Calculated properties

Within TASK on r2SCAN geometries, 3C-SiC (space group F-43m) doped with 3.0×10²¹ cm⁻³ Al occupying 6.25% of the C sites (periodic array of neutral dopants, at the undoped r2SCAN lattice, no spin-orbit coupling) (remark: not checked against measurements; its carriers are neither clearly free nor bound; the valence band edge is ill-defined) is found to have a theoretical mean energy of the second-lowest minority-spin impurity band in the gap (above the valence band edge) of 1.44 eV, a theoretical bottom of the second-lowest minority-spin impurity band in the gap (above the valence band edge) of 1.04 eV, a theoretical top of the second-lowest minority-spin impurity band in the gap (above the valence band edge) of 1.82 eV, a filling of the second-lowest minority-spin impurity band in the gap of 53 %, a share on Al of the second-lowest minority-spin impurity band in the gap of 20 % and a fraction of the second-lowest minority-spin in-gap impurity band localized on the neighbors of Al of 30 %.

Within r2SCAN+rVV10, the reaction OH* + MeSO3H → O3SMe* + H2O (surface group's replacement) on OH-terminated amorphous SiO2 (4.1 OH/nm²) (1.45 nm² cell) (remark: one patch of a glass that a learned potential made) is found to have a ΔE_ZPE of the intrinsic activation barrier (adsorbed state → TS) of -0.04 eV, a ZPE(TS) − ZPE(separated reactants) of 0.01 eV, a ZPE correction to the adsorption energy of the unreacted adsorbed state of 0.05 eV and a ZPE(separated products) − ZPE(separated reactants) of -0.04 eV.

Within r2SCAN+rVV10, a SrRuO3/t-KNbO3 (P4mm)/SrRuO3 (001) junction with SrO-terminated electrodes at zero bias (short circuit) (17 cation planes thick, ending in NbO2, cubic perovskite SrRuO3 strained to fit the film, abrupt single-domain model) (remark: not checked against measurements; carriers spilled into the film in r2SCAN+rVV10, so barriers and fields reflect a pinned band edge, not the interface) is found to have an Ez in the film (+z along the out-of-plane polarization) of -2.0 MV/cm.

Within DFT-r2SCAN, a free-standing 0.21 nm thick (111) film of Cu (Fm-3m) (1 atomic layer, 300 K, current along [1-21]) (remark: not checked against measurements) is found to have a conductance per unit width in the ballistic limit of 3.27 G₀/nm, a specific ballistic conductance Gb/A of 1.23 ×10¹⁵ S/m², a ballistic conductance per unit area relative to bulk of 1.09 and a conductivity ratio σ/σ_bulk assuming equal, constant relaxation times of 1.28.